DFT results

[r2SCAN meta-GGA] L12 Pt3Ag in #221, gallium replacing platinum (Ga_Pt), 8.33% Ga doping: electronic DOS in a window of about ±0.4 eV centered on the Fermi energy = 0.739 states/eV per atom
[TM] Zr3Ge2 in P4/mbm, Hf substituting for Zr (6-fold site), 8.33% Hf: electronic DOS in a window of about ±0.4 eV centered on the Fermi energy = 0.720 states/eV per atom
[DFT-LDA] Y2Fe2CSi2 in #12, tin replacing silicon (Sn_Si), site fraction 1/8: electronic DOS in a window of about ±0.4 eV centered on the Fermi energy = 0.506 states/eV per atom
[r2SCAN meta-GGA] YbNi2Si2 in Fmmm: electronic DOS in a window of about ±0.4 eV centered on the Fermi energy = 0.574 states/eV per atom
[r2SCAN meta-GGA] La3Pt3InSn2 in #38: electronic DOS in a window of about ±0.4 eV centered on the Fermi energy = 0.384 states/eV per atom, arithmetic mean of the Voigt and Reuss shear moduli = 45.85 GPa, Hill-averaged Young's modulus = 119.2 GPa, Poisson's ratio ν_H in the Hill approximation = 0.300, isotropic aggregate V_P = 3.915 km s⁻¹, transverse acoustic velocity v_T in polycrystalline form = 2.094 km s⁻¹
[DFT-LDA] MgSn2 in #155, zinc replacing magnesium (Zn_Mg), site fraction 1/8 (remark: doubtful): electronic DOS in a window of about ±0.4 eV centered on the Fermi energy = 0.413 states/eV per atom
[HSE06 hybrid DFT] 9R-BaRuO3 in R-3m, Pt substituting for Ru (site 1 of 2), 1 in 6: electronic DOS in a window of about ±0.4 eV centered on the Fermi energy = 0.325 states/eV per atom
[r2SCAN meta-GGA] Ba7Al10 in R-3m, Ge substituting for Al (site 2 of 3), 1 in 20: electronic DOS in a window of about ±0.4 eV centered on the Fermi energy = 0.449 states/eV per atom